{"compound": "TlCuZrN2", "space_group": "P-4m2", "system": "on the lattice of TlCuTiN2", "method": "HSE", "calculated direct gap Eg,dir [eV]": 0.637}
{"compound": "potassium bromide KBr", "space_group": "Pm-3m, cubic", "system": "at 2 GPa", "method": "GW (G0W0@PBE)", "calculated direct gap Eg,dir [eV]": 7.160, "observed": "KBr (NaCl structure, Fm-3m) at ambient pressure: band gap = 7.5 eV (approximate value)"}
{"compound": "zinc-blende CdS", "system": "+2% uniaxial strain along [001], other dimensions held", "method": "HSE06@PBE", "calculated direct gap Eg,dir [eV]": 1.954, "observed": "unstrained CdS (zincblende, F-43m): band gap = 2.4 eV (300 K, direct)"}
{"compound": "gallium aluminum arsenide Ga3AlAs4", "space_group": "Cm, monoclinic", "system": "+4.5% uniaxial strain along [001]", "method": "GGA-PBE", "calculated direct gap Eg,dir [eV]": 0.426, "observed": "Ga0.75Al0.25As (alloy, F-43m): band gap = 1.81 eV (film, 300 K, direct, reflectivity)"}